{"compound": "Sr3CdFe2O6", "space_group": "C2/m, monoclinic", "method": "revPBE", "magnetic moment [Bohr magnetons per atom]": 0.6}
{"compound": "NbSSe", "space_group": "P-3m1", "system": "sheet, 1 layer", "method": "PBE+D3(BJ)", "mean NN distance [Å]": 2.510, "thickness between the outermost atoms [Å]": 3.241, "cell length a [Å]": 3.371}
{"compound": "Pt2InAs", "space_group": "Pmn21, orthorhombic", "method": "PET-OMAD-S (machine-learned potential)", "volume per atom [Å³/atom]": 18}
{"compound": "Pt2Al3", "space_group": "P-3m1, trigonal", "system": "neutral Pt vacancy (V_Pt), 45 atoms/cell", "method": "vdW-DF-cx", "DOS near EF (about ±0.4 eV) [states/eV per atom]": 0.211}
{"compound": "CdZnF4 (0 1 0) surface", "space_group": "Cmmm, orthorhombic", "system": "14.0 Å thick film", "method": "r2SCAN", "remark": "doubtful: it includes the strain energy of another functional's geometry", "surface energy per unit area [J/m2]": 0.5}
{"compound": "ScYAlN3 (11-20) surface", "space_group": "P3m1, trigonal", "system": "7.9 Å thick film", "method": "LDA", "E_vac − E_CBM [eV]": 2.8}
{"compound": "Pd2AuAgCu2Sn2", "space_group": "Pm, monoclinic", "method": "PET-OMAD-S (machine-learned potential)", "ΔEf [eV per atom]": -0.2}
{"compound": "B3P2Sb (11-20) surface", "space_group": "P3m1, trigonal", "system": "6.8 Å thick film", "method": "LDA", "theoretical direct gap Eg,dir [eV]": 0.424}
{"compound": "Sn2GeSeTe2", "space_group": "P3m1", "system": "(11-20) surface, 8.5 Å film", "method": "revTPSS", "remark": "doubtful: it includes the strain energy of another functional's geometry", "surface energy per unit area [J/m2]": 0.2}
{"compound": "Sr2CaMgF8", "space_group": "I4/mmm", "method": "PET-MAD-S 1.6 (machine-learned potential)", "ΔEf [eV per atom]": -4.1}
{"compound": "pyrite-type PtSb2 (0 0 1) surface", "space_group": "Pa-3, cubic", "system": "9.7 Å thick film", "method": "PET-MAD-S 1.6 (machine-learned potential)", "surface energy per unit area [J/m2]": 0.9}
{"compound": "SiSn", "space_group": "P63/mmc, hexagonal", "method": "PBEsol", "ΔEf [eV per atom]": 0.3}